Al4TeSe2S in P3m1 was studied in PBE+D3(BJ), where its hole eff. mass (directional harmonic avg.) equals 0.310 mₑ, its G_VRH equals 18.59 GPa, its E_VRH equals 46.25 GPa, its elastic constant C11 equals 90.84 GPa and its elastic constant C12 equals 24.34 GPa.
A sheet of ZnAl2S4 was studied in rev-vdW-DF2, where its mean in-plane stiffness (2D Young's modulus) equals 119.9 N/m.